{"formula": "Hf(AsO4)Cl", "sg": "C2/c", "xc": "DFT-r2SCAN", "computed energy gap [eV]": 4.8}